First-principles data

[r2SCAN+rVV10] anti-NiAs-type niobium nitride (remark: doubtful: it includes the strain energy of another functional's geometry): formation energy = -1.44 eV/atom; vs observed: NbN (hexagonal): formation enthalpy = -56.8 kcal/mol